According to Stillinger-Weber (force field), Cd1 Hg4 S3 Te2 (space group Cm) has a mean atomic volume of 28 Å³ per atom.